Simulation summary

RuCu₃Al₅ intermetallic (space group I-4m2, #119), +2.4% uniaxial strain parallel to [100] | r2SCAN+rVV10 | density of states within about 0.2 eV of the Fermi level 0.462 states/eV per atom
ZnInPO (space group Pmc2₁, #26), -2.25% uniaxial strain parallel to [100] | DFT (PBEsol) | density of states within about 0.2 eV of the Fermi level 0.096 states/eV per atom | energy relative to the unstrained cell 2.651 meV/atom | uniaxial stress, positive in tension -2.049 GPa
hafnium cobalt nickel silicide (HfCoNiSi₃) (space group R3m, #160), biaxial ε_∥ = +1%, (0001) plane | HSE06 hybrid DFT | density of states within about 0.2 eV of the Fermi level 0.240 states/eV per atom
MnP-type molybdenum monoarsenide | vdW-DF3-opt1 | density of states within about 0.2 eV of the Fermi level 0.601 states/eV per atom